Computed values

formula; symmetry; theory; result
La8S; P-62m; DFT-r2SCAN; "electric field gradient (EFG) Vzz at sulfur nuclei -2.08 ×10²¹ V/m²; magnitude of CQ(S) 3.49 MHz; highest pure quadrupole resonance frequency of sulfur 1.74 MHz"
Ag2Cl2HgS; Cmc2_1; r²SCAN+rVV10; "electric field gradient (EFG) Vzz at mercury nuclei -61.2 ×10²¹ V/m²; EFG asymmetry (Hg) 0.18; magnitude of CQ(Hg) 573 MHz; highest pure quadrupole resonance frequency of mercury 288 MHz"
Ag4Mg9Y11; Cmmm; DFT-r2SCAN; "electric field gradient (EFG) Vzz at silver nuclei 8.59 ×10²¹ V/m²; EFG asymmetry (Ag) 0.50"
H13Mg4NaOs2; P6_3/mmc; DFT-r2SCAN; "electric field gradient (EFG) Vzz at osmium nuclei 1.67 ×10²¹ V/m²; EFG asymmetry (Os) 0.00"
V12AuGa3; Pmmm; DFT-r2SCAN; "electric field gradient (EFG) Vzz at gold nuclei 4.56 ×10²¹ V/m²; EFG asymmetry (Au) 0.85; magnitude of CQ(Au) 60.4 MHz; highest pure quadrupole resonance frequency of gold 33.6 MHz"
PtInTe; Pca21; DFT-r2SCAN; "electric field gradient (EFG) Vzz at platinum nuclei 11.6 ×10²¹ V/m²; EFG asymmetry (Pt) 0.34"
Sn2SrY2; P4/mbm; DFT-r2SCAN; "electric field gradient (EFG) Vzz at yttrium nuclei 2.48 ×10²¹ V/m²; EFG asymmetry (Y) 0.04; electric field gradient (EFG) Vzz at strontium nuclei 2.29 ×10²¹ V/m²; EFG asymmetry (Sr) 0.26; magnitude of CQ(Sr) 16.9 MHz; highest pure quadrupole resonance frequency of strontium 2.80 MHz"
Br8HgLi3Na3; R-3m; r²SCAN+rVV10; "electric field gradient (EFG) Vzz at mercury nuclei 2.17 ×10²¹ V/m²; EFG asymmetry (Hg) 0.00; magnitude of CQ(Hg) 20.3 MHz; highest pure quadrupole resonance frequency of mercury 10.2 MHz"
AuPd3Sn6; R-3m; DFT-r2SCAN; "electric field gradient (EFG) Vzz at gold nuclei -21.0 ×10²¹ V/m²; EFG asymmetry (Au) 0.00; magnitude of CQ(Au) 278 MHz; highest pure quadrupole resonance frequency of gold 139 MHz"
Ag3Pd4Pt; C2/m; DFT-r2SCAN; "electric field gradient (EFG) Vzz at platinum nuclei -3.25 ×10²¹ V/m²; EFG asymmetry (Pt) 0.97"
Ni6Pt2Sb; P-1; DFT-r2SCAN; "electric field gradient (EFG) Vzz at platinum nuclei 7.52 ×10²¹ V/m²; EFG asymmetry (Pt) 0.50"
B2GaIr5Y2; P4/mbm; DFT-r2SCAN; "electric field gradient (EFG) Vzz at boron nuclei -0.26 ×10²¹ V/m²; magnitude of CQ(B) 0.253 MHz"
AuNi2Pt3; P4/mmm; DFT-r2SCAN; "electric field gradient (EFG) Vzz at gold nuclei 0.45 ×10²¹ V/m²; EFG asymmetry (Au) 0.00"
MgPt2Sc; P4/mmm; DFT-r2SCAN; "electric field gradient (EFG) Vzz at platinum nuclei -14.0 ×10²¹ V/m²; EFG asymmetry (Pt) 0.00"
Y3Rh2PtIn3; P-62m; DFT-r2SCAN; "electric field gradient (EFG) Vzz at platinum nuclei 9.28 ×10²¹ V/m²; EFG asymmetry (Pt) 0.00"
K6HgO2; P-31m; r²SCAN+rVV10; "electric field gradient (EFG) Vzz at mercury nuclei 13.1 ×10²¹ V/m²; EFG asymmetry (Hg) 0.00"